Simulation summary

CdPb5S6(10-10) surface in P-3m1, #164, 3.6-Å-thick slab / PBEsol / conduction band minimum below the vacuum level: 3.68 eV
MoBaF6(11-20) surface in R-3m, #166, 3.7-Å-thick slab / BEEF-vdW / conduction band minimum below the vacuum level: 5.00 eV
ZnWO4 in P21/c, (010) surface, 11.7 Å film / HSE06 / conduction band minimum below the vacuum level: 4.49 eV
vanadyl phosphate (VPO5), atomically thin sheet / LDA / conduction band minimum below the vacuum level: 6.38 eV
Cs2RbScF6 in Fm-3m, (110) surface, 13.2 Å film / HSE06 / conduction band minimum below the vacuum level: 1.27 eV
AuSrAs(11-20) surface in P-6m2, #187, 8.8-Å-thick slab / MS-B86bl / conduction band minimum below the vacuum level: 3.15 eV
CsO3Br(11-20) surface in R3m, #160, 9.7-Å-thick slab / r2SCAN+D4 / conduction band minimum below the vacuum level: 2.14 eV
W3Mo2S6Se4 in Cm, sheet, 2 layers / TASK / conduction band minimum below the vacuum level: 3.80 eV
Cd2MgS3(100) surface in Cmc2_1, #36, 18.4-Å-thick slab / HSE06 / conduction band minimum below the vacuum level: 3.85 eV
SnPbS2(010) surface in C2/m, #12, 4.1-Å-thick slab / r²SCAN / conduction band minimum below the vacuum level: 3.19 eV
BiK2Rb(11-20) surface in P-6m2, #187, 6.2-Å-thick slab / r²SCAN / conduction band minimum below the vacuum level: 1.77 eV
CuKSe(11-20) surface in P6_3/mmc, #194, 8.2-Å-thick slab / TASK / conduction band minimum below the vacuum level: 0.97 eV